Simulation summary

## Ag3PdGaO4 (P2_1/m, No. 11)
DFT (r2SCAN) results
ΔHf: -0.79 eV per atom

## GdLuY2RuBr5 (P1, No. 1)
r2SCAN+U results
ΔHf: -1.47 eV per atom